Measurements on NiSb (P63/mmc) find a density of 8.23 g/cm³ (breithauptite, specific gravity).
Q: What does r²SCAN give for breithauptite (nickel monoantimonide)?
A: The G-modulus is 59.0 GPa, the E is 153 GPa, the Poisson ratio is 0.30, the theoretical density is 8.75 g/cm3, the bulk modulus is 125 GPa and the A$_{U}$ is 0.13.

Task: estimate the r²SCAN result for rhombohedral BaLa(BO$_{3}$)$_{2}$ [R-3, rhombohedral].
Answer: G-modulus 20.8 GPa, E 57.1 GPa, Poisson ratio 0.37, theoretical density 4.18 g/cm3, bulk modulus 71.6 GPa and A$_{U}$ 2.3

Q: What does r²SCAN give for ZrMn4Al8 [I4/mmm]?
A: The G-modulus is 81.6 GPa, the E is 197 GPa, the Poisson ratio is 0.20, the theoretical density is 4.51 g/cm3, the bulk modulus is 111 GPa and the A$_{U}$ is 0.16.

Task: estimate the r²SCAN result for Sr3Zn4Ga2 [C2/m].
Answer: G-modulus 21.8 GPa, E 55.4 GPa, Poisson ratio 0.27, theoretical density 4.92 g/cm3, bulk modulus 35.8 GPa and A$_{U}$ 2.2

Q: What does r²SCAN give for trigonal LaRhSe [P3m1, trigonal]?
A: The G-modulus is 31.8 GPa, the E is 86.8 GPa, the Poisson ratio is 0.37, the theoretical density is 8.24 g/cm3, the bulk modulus is 105 GPa and the A$_{U}$ is 1.4.

Task: estimate the r²SCAN result for cubic Cr$_{3}$Ni$_{2}$N [P4$_{1}$32, cubic].
Answer: G-modulus 108 GPa, E 263 GPa, Poisson ratio 0.22, theoretical density 7.38 g/cm3, bulk modulus 155 GPa and A$_{U}$ 0.10

Q: What does r²SCAN give for cubic BaTaO$_{3}$ [Pm-3m, cubic]?
A: The G-modulus is 100 GPa, the E is 256 GPa, the Poisson ratio is 0.28, the theoretical density is 8.88 g/cm3, the bulk modulus is 196 GPa and the A$_{U}$ is 0.29.

Q: What does r²SCAN give for tetragonal Y$_{2}$ScIn$_{2}$ [P4/mbm, tetragonal]?
A: The G-modulus is 45.2 GPa, the E is 110 GPa, the Poisson ratio is 0.21, the theoretical density is 5.48 g/cm3, the bulk modulus is 63.4 GPa and the A$_{U}$ is 0.49.

When CaSO4 (Cmcm) is measured, the density is 2.96 g/cm³ (anhydrous). When CaSO4 (anhydrite, Cmcm) is measured, the shear modulus is 34 GPa, the Young's modulus is 87 GPa, the Poisson's ratio is 0.28 (isotropic polycrystalline average) and the bulk modulus is 56.1 GPa (adiabatic).
Q: What does r²SCAN give for tetragonal anhydrous calcium sulfate [I4$_{1}$/amd, tetragonal]?
A: The G-modulus is 34.8 GPa, the E is 91.3 GPa, the Poisson ratio is 0.31, the theoretical density is 3.05 g/cm3, the bulk modulus is 77.7 GPa and the A$_{U}$ is 5.4.

Q: What does r²SCAN give for YNiGe2 [Cmcm]?
A: The G-modulus is 44.7 GPa, the E is 118 GPa, the Poisson ratio is 0.32, the theoretical density is 6.91 g/cm3, the bulk modulus is 108 GPa and the A$_{U}$ is 0.52.

Q: What does r²SCAN give for Zr3Bi [P21/m]?
A: The G-modulus is 37.7 GPa, the E is 98.8 GPa, the Poisson ratio is 0.31, the theoretical density is 8.31 g/cm3, the bulk modulus is 85.0 GPa and the A$_{U}$ is 1.5.

Task: estimate the r²SCAN result for monoclinic Hf$_{5}$ZrN$_{6}$ [C2/m, monoclinic].
Answer: G-modulus 165 GPa, E 413 GPa, Poisson ratio 0.25, theoretical density 12.7 g/cm3, bulk modulus 278 GPa and A$_{U}$ 0.49